Simulation summary

* tetragonal CuSe (copper monoselenide) [P4/nmm]: PBEsol+D3(BJ)+SOC mean density of states in a window of roughly ±0.2 eV centred on E<sub>F</sub> 0.669 states/eV per atom, average electron speed at the Fermi level 4.721 10⁵ m/s
* rhombohedral BiInAsSb(11-20) surface [R3m], 4.1 Å thick: DFT (PBEsol) mean density of states in a window of roughly ±0.2 eV centred on E<sub>F</sub> 0.363 states/eV per atom
* tetragonal RhAuPb<sub>4</sub> [I422]: DFT (PBEsol) mean density of states in a window of roughly ±0.2 eV centred on E<sub>F</sub> 0.537 states/eV per atom
* orthorhombic MoReS<sub>2</sub>Te<sub>2</sub>(110) surface [Imm2], 5.0 Å thick: r2SCAN+rVV10 mean density of states in a window of roughly ±0.2 eV centred on E<sub>F</sub> 0.482 states/eV per atom
* Ni2In-type MnCoGe(11-20) surface, 8.2 Å thick: DFT (PBEsol) mean density of states in a window of roughly ±0.2 eV centred on E<sub>F</sub> 0.870 states/eV per atom, spin polarisation in the vicinity of the Fermi level -15.27 %, maximum local spin moment 3.176 μ_B
* triclinic MgSi(010) surface [P-1], 5.8 Å thick: r2SCAN meta-GGA mean density of states in a window of roughly ±0.2 eV centred on E<sub>F</sub> 0.287 states/eV per atom
* Cu2Sb-type MnAlGe [P4/nmm]: rev-vdW-DF2 mean density of states in a window of roughly ±0.2 eV centred on E<sub>F</sub> 0.562 states/eV per atom, spin polarisation in the vicinity of the Fermi level -26.36 %, maximum local spin moment 1.905 μ_B [experiment: ordered moment 1.7 μB (Cu2Sb type, for Mn, M(I) site)]
* NiCuAl3 [P3m1]: DFT-LDA mean density of states in a window of roughly ±0.2 eV centred on E<sub>F</sub> 0.197 states/eV per atom
* monoclinic CoNi<sub>4</sub>(001) surface [C2/m], 10.5 Å thick: r2SCAN meta-GGA mean density of states in a window of roughly ±0.2 eV centred on E<sub>F</sub> 1.212 states/eV per atom, spin polarisation in the vicinity of the Fermi level -75.92 %, maximum local spin moment 1.914 μ_B
* La<sub>3</sub>Sc, (0001) film, roughly 8 angstroms thick: DFT-LDA mean density of states in a window of roughly ±0.2 eV centred on E<sub>F</sub> 2.065 states/eV per atom
* CuZr<sub>2</sub>, (001) film, roughly 11 angstroms thick: r2SCAN meta-GGA mean density of states in a window of roughly ±0.2 eV centred on E<sub>F</sub> 1.597 states/eV per atom
* trigonal CoPdNi(11-20) surface [P3m1], 5.2 Å thick: DFT (PBEsol) mean density of states in a window of roughly ±0.2 eV centred on E<sub>F</sub> 1.206 states/eV per atom, spin polarisation in the vicinity of the Fermi level -76.06 %, maximum local spin moment 1.997 μ_B